First-principles data

With PET-MAD-S 1.6 (machine-learned potential), we obtain for the (11-20) face of MgCuP (P63mc) (film 3.9 angstroms in thickness) a surface energy per unit area of 1.14 J/m2.
Calculations on the (100) face of Ti5ZnSb2 (I4/mcm) (film 10.4 angstroms in thickness) with SOGGA (remark: doubtful: it includes the strain energy of another functional's geometry) yield a surface energy per unit area of 1.81 J/m2.
With DFT-HSE06, we obtain for the (110) face of MgScGa (F-43m) (film 6.8 angstroms in thickness) (remark: doubtful: it includes the strain energy of another functional's geometry) a surface energy per unit area of 1.14 J/m2.
Calculations on the (010) face of Sc3PTe (P21/m) (film 3.9 angstroms in thickness) with PET-MAD-S 1.6 (machine-learned potential) yield a surface energy per unit area of 1.13 J/m2.
With DFT-r2SCAN, we obtain for the (11-20) face of BaPtTeO6 (P312) (film 7.9 angstroms in thickness) (remark: doubtful: the cells may differ in a second way, such as a distortion that only some of them made, so their differences needn't come from the stated change) a surface energy per unit area of 1.44 J/m2.
Calculations on the (010) face of Cs2GeSeTe (P21/m) (film 6.6 angstroms in thickness) with SevenNet-0 (machine-learned potential) yield a surface energy per unit area of 0.12 J/m2.
Calculations on the (110) face of In2AsBi (I-42d) (film 4.6 angstroms in thickness) with PBEsol+D3 (remark: doubtful: it includes the strain energy of another functional's geometry) yield a surface energy per unit area of 0.48 J/m2.
Calculations on the (100) face of Ti2Si (I4/mcm) (film 15.2 angstroms in thickness) with HSE12s (remark: doubtful: it includes the strain energy of another functional's geometry) yield a surface energy per unit area of 3.01 J/m2.
Calculations on the (100) surface of Zn2SnGeAs4 (I-4) (11.5 Å film) with BEEF-vdW (remark: doubtful: it includes the strain energy of another functional's geometry) yield a surface energy per unit area of 0.74 J/m2.
With PET-MAD-S 1.6 (machine-learned potential), we obtain for the (010) face of Y3Sc7 (C2/m) (film 4.7 angstroms in thickness) a surface energy per unit area of 1.06 J/m2.
With DFT-r2SCAN, we obtain for the (110) face of ScZrNi2 (Fm-3m) (film 4.5 angstroms in thickness) a surface energy per unit area of 1.37 J/m2.
With DFT-r2SCAN, we obtain for the (11-20) surface of InAu2SbBi2 (R3m) (4.7 Å film) a surface energy per unit area of 0.34 J/m2.